We ran PET-OMat-S+D3(BJ) (machine-learned potential) on Li2Al2S3Se (space group C2) and found that its energy of formation is -1.3 eV/atom.

When trigonal Pb7Ge4Si (space group #156) (constrained to the Sn7Ge4Si lattice) is calculated with OFR2, the density of states within about 0.4 eV of the Fermi level is 0.232 states/eV per atom.